Calculations on C substituting for Si close to the interface of SiO$_{2}$ with the polar 4H-SiC surfaces (2.3 Å inside the a-SiO$_{2}$ layer, measured from interface 2 with the C-face (000$\bar{1}$) of 4H-SiC, site bonded to 4 O atoms) with HISS (remark: one site in one model; includes a wider rearrangement of the stack; involves a charge that breaks a bond of the interface's own; not converged with the cell's size; the same calculation in HSE06 missed its lab check) yield a Hubbard U of the defect level, U_eff, with q = 0 as the middle charge state of 3.25 eV and a Hubbard U of the defect level, U_eff, with q = -1 as the middle charge state of -0.36 eV.